Q: What does DFT-PBEsol give for InAlP2 in Cm?
A: The enthalpy of formation is -0.37 eV/atom.

Task: estimate the MACE-MPA-0 (machine-learned potential) result for SiGe in Imm2.
Answer: volume 21.7 Å3/atom

Task: estimate the DFT (LDA) result for La2TiFeO6 in R-3.
Answer: magnetic moment 0.40 Bohr magnetons per atom

Task: estimate the DFT-PBEsol result for scandium indium aluminum nitride (Sc3InAl2N6) in Cm, monoclinic (+1.5% equibiaxial strain in (001), other strain components zero).
Answer: frequency of the lowest Γ-point optical mode (negative values denote imaginary frequencies) 127.4 1/cm

Q: What does PET-OMAD-S (machine-learned potential) give for ordered NiGe0.125Si0.875 in Cm, monoclinic (biaxially strained by +1.6% in the (001) plane)?
A: The volume is 12.2 Å3/atom.

Q: What does DFT (LDA) give for S in P3121?
A: The bulk modulus B_0 is 24 GPa.
Measurements on S (orthorhombic, Fddd) find a bulk modulus of 7.7 GPa.

Task: estimate the PET-OMat-S (machine-learned potential) result for Mn2Fe3 in Fmmm (+2.4% uniaxial strain along [010], other dimensions held).
Answer: strain energy per atom 5.403 meV per atom and uniaxial stress σ (positive in tension) 6.269 GPa

Q: What does DFT-r2SCAN give for yttrium tantalum niobium oxide (Y2TaNbO8) in P2, monoclinic (8 GPa)?
A: The calculated band gap is 4.01 eV.